When Sn substituting for Sb in Ti4C2SbP [P-6m2] (1 in 4) is calculated with MACE-MPA-0 (machine-learned potential), the substitution energy is -0.1 eV.
When a substitutional Sn impurity at the Ga site (site 1 of 3) in Ca₂IrPd₃Ga₄ [C222] (substituted fraction x = 1/12) is calculated with vdW-DF2 (remark: doubtful: it includes the strain energy of another functional's geometry), the substitution energy is 0.6 eV.